HSE06 run on Zr2SnN (space group R-3m) finished: Debye temperature derived from elastic moduli = 355.8 K
PBEsol run on orthorhombic Pb3 S1 Se3 Sn1 (space group Pmm2) finished: Debye temperature derived from elastic moduli = 203.1 K
PBEsol run on monoclinic Al1 Ga3 N2 P2 (space group Cm) finished: Debye temperature derived from elastic moduli = 503.4 K
HSE06 run on ZrAuGa2 (space group P4/mmm) finished: Debye temperature derived from elastic moduli = 299.1 K
PBEsol run on tetragonal I4 K2 Te1 (space group I4/mmm) finished: Debye temperature derived from elastic moduli = 105.4 K
AM05 run on trigonal H6 Li1 Na2 Rh1 (space group P-3m1) finished: Debye temperature derived from elastic moduli = 357.4 K
PBEsol run on monoclinic Cl4 Cs3 Fr3 H2 (space group C2/m) finished: Debye temperature derived from elastic moduli = 118.1 K
PBEsol run on cubic Fe3 V1 (space group Pm-3m) (remark: doubtful) finished: Debye temperature derived from elastic moduli = 544.5 K
PBEsol run on orthorhombic Al1 As3 Ga1 In2 Sb1 (space group Pmm2) finished: Debye temperature derived from elastic moduli = 265.1 K
PBEsol run on monoclinic O6 Sr2 Ta1 Tl1 (space group C2/m) finished: Debye temperature derived from elastic moduli = 352.1 K
PBEsol run on hexagonal Ag2 Ti1 (space group P6/mmm) finished: Debye temperature derived from elastic moduli = 290.3 K
HSE06 run on tetragonal Mg1 Pd2 Pt1 (space group P4/mmm) finished: Debye temperature derived from elastic moduli = 278.6 K
PBEsol run on orthorhombic Ag7 Cu1 (space group Fmmm) finished: Debye temperature derived from elastic moduli = 233.6 K
PBEsol run on tetragonal Ag1 In2 Zr1 (space group P4/mmm) finished: Debye temperature derived from elastic moduli = 292.4 K
optB88-vdW run on tetragonal Al1 In1 Te4 Zn1 (space group I-4) finished: Debye temperature derived from elastic moduli = 189.7 K
PBEsol run on cubic Ca3 Sn1 Te4 (space group Pm-3m) finished: Debye temperature derived from elastic moduli = 231.8 K, m_h* (harmonic average over directions) = 0.051 m_e
r²SCAN run on Al4PAs2Sb (space group P-4m2) finished: Debye temperature derived from elastic moduli = 396.1 K
PBEsol run on orthorhombic Bi1 Cu2 Tl1 (space group Pmmn) finished: Debye temperature derived from elastic moduli = 202.2 K
PBEsol run on Sr2Mn2OS2F2 (space group I4/mmm) finished: Debye temperature derived from elastic moduli = 381.1 K
HSE06 run on tetragonal Ga1 Mg2 Sn1 (space group I4/mmm) finished: Debye temperature derived from elastic moduli = 203.2 K
WC run on GaBP2 (space group P-4m2) finished: Debye temperature derived from elastic moduli = 607.2 K
PBEsol run on BaScZn4 (space group Pmmm) finished: Debye temperature derived from elastic moduli = 252.0 K
PBEsol run on tetragonal Al3 As4 Ga1 (space group I-42m) finished: Debye temperature derived from elastic moduli = 365.7 K
PBEsol run on trigonal Hg3 S8 Zn5 (space group P3m1) finished: Debye temperature derived from elastic moduli = 251.0 K